DFT results

Q: What does r2SCAN with HSE06 band edges give for a Cu vacancy defect in Cu2SiSe3 (Cc) (lattice site 4a (0 0.09 0), growth environment most favourable for its incorporation)?
A: The E_form (EF at midgap) is -0.01 eV.

Q: What does r2SCAN+rVV10 with HSE06 band edges give for N at the Te position in SrCa2Te3 (Immm) (Wyckoff site 4j, x = 0.5, y = 0, z = 0.17, optimal growth conditions for forming the defect)?
A: The E_form (EF at midgap) is 2.15 eV.

Task: estimate the r2SCAN+rVV10 with HSE06 band edges result for N at the O position in PtOF2 (Pca2_1) (Δμ from equilibrium with the host's decomposition products).
Answer: E_form (EF at midgap) 2.06 eV

Task: estimate the r2SCAN with HSE06 band edges result for Se on P's site in Na2Ge3P3 (C2/m) (site 4i at 0.25 0 0.8, in the growth that favours it most) (remark: further charges may be stable).
Answer: E_form (EF at midgap) 1.13 eV

Task: estimate the r2SCAN+rVV10 with HSE06 band edges result for N at the Te position in La2MgZnTe5 (Cmc2_1) (lattice site 4a (0 0.29 0.02), growth environment most favourable for its incorporation) (remark: further charges may be stable).
Answer: E_form (EF at midgap) 1.90 eV

Q: What does r2SCAN with HSE06 band edges give for a Ba vacancy defect in Ba2CaWO6 (I4/m) (in the growth limit that most favours this defect) (remark: further charges may be stable)?
A: The E_form (EF at midgap) is 1.11 eV.

Task: estimate the r2SCAN with HSE06 band edges result for interstitial H in Nb2NiRuSn2 (I-42d) (in the growth that favours it most).
Answer: E_form (EF at midgap) 0.77 eV

Task: estimate the r2SCAN with HSE06 band edges result for Si at the As position in SrZn2(AsO4)2 (P2_1/c) (Wyck. 4e, frac. coords 0.06 0.08 0.75, defect's lowest-energy growth limit) (remark: further charges may be stable).
Answer: E_form (EF at midgap) 1.05 eV

Q: What does r2SCAN with HSE06 band edges give for La on Sr's site in Sr5Ti2N6 (C2/c) (site 8f at 0.16 0.38 0.72, in the growth that favours it most) (remark: further charges may be stable)?
A: The E_form (EF at midgap) is -0.19 eV.

Q: What does r2SCAN+rVV10 with HSE06 band edges give for a Te vacancy defect in Cd2ZnTe2Se (Cmc2_1) (in the growth limit that most favours this defect)?
A: The E_form (EF at midgap) is 1.55 eV.

Task: estimate the r2SCAN+rVV10 with HSE06 band edges result for Fe on Be's site in alpha-BeI2 (Ibam) (in equilibrium with the phases into which the crystal would decompose).
Answer: E_form (EF at midgap) 1.92 eV

Q: What does r2SCAN+rVV10 with HSE06 band edges give for a La vacancy defect in CaLaAgTe3 (P2_1/m) (in the growth limit that most favours this defect) (remark: further charges may be stable)?
A: The E_form (EF at midgap) is 2.05 eV.

Q: What does r2SCAN with HSE06 band edges give for Cr at the Zn position in wurtzite-stannite Cu2ZnGeS4 (in the growth limit that most favours this defect)?
A: The E_form (EF at midgap) is 1.18 eV.

Task: estimate the r2SCAN with HSE06 band edges result for Cl at the Se position in Na2Se3 (Pnma) (4c site (0.25, 0.25, 0.84), most favorable growth conditions for this defect) (remark: further charges may be stable).
Answer: E_form (EF at midgap) 0.99 eV

Q: What does r2SCAN with HSE06 band edges give for a S vacancy defect in BaAgScS3 (Pnma) (4c site (0.11, 0.25, 0.86), most favorable growth conditions for this defect) (remark: further charges may be stable)?
A: The E_form (EF at midgap) is 1.66 eV.

Q: What does r2SCAN+rVV10 with HSE06 band edges give for Br on Cl's site in C11H16Cl3N5Pd (P-1) (site 2i at 0.28 0.17 0.53, in equilibrium with the phases into which the crystal would decompose)?
A: The E_form (EF at midgap) is -0.02 eV.